compound & space group & system & method & remark & result \\
\hline
Y3PtPd2Sn3 & P-62m & (10-10) surface, 6.4 Å film & HSE06 & - & DOS within ~0.2 eV of E_F 0.546 states/eV per atom \\
(101) tetragonal Ba2Bi3O2Sr4 surface & I4/mmm, #139 & thickness t = 9.9 Å & HSEsol & - & DOS within ~0.2 eV of E_F 0.585 states/eV per atom \\
AgIn5 & - & (010) film, ~13 Å thick, outermost In replaced by Cd & PBEsol & doubtful & DOS within ~0.2 eV of E_F 0.402 states/eV per atom \\
monoclinic trivanadium tetrasulfide (V3S4) & C2/m, #12 & (110) surface, thickness t = 6.1 Å & PBEsol & not the ground state & DOS within ~0.2 eV of E_F 0.623 states/eV per atom; spin polarization P close to the Fermi level 25.52 %; max. atomic spin moment m_s 1.105 μ_B \\
FeSb2O6 & - & (100) film, about 9 Å thick, with S for the outermost O & r2SCAN & - & DOS within ~0.2 eV of E_F 0.199 states/eV per atom; spin polarization P close to the Fermi level -99.26 %; max. atomic spin moment m_s 3.761 μ_B \\
(10-10) hexagonal Pt2Sc3Sn3 surface & P-62m, #189 & thickness t = 19.3 Å & HISS & - & DOS within ~0.2 eV of E_F 0.362 states/eV per atom \\
triclinic CsS3V & P-1, #2 & - & PBEsol & - & DOS within ~0.2 eV of E_F 0.386 states/eV per atom; spin polarization P close to the Fermi level -36.90 %; max. atomic spin moment m_s 0.397 μ_B \\
(10-11) trigonal IrO6Ru2 surface & P-3m1, #164 & thickness t = 11.2 Å & BEEF-vdW & - & DOS within ~0.2 eV of E_F 0.336 states/eV per atom \\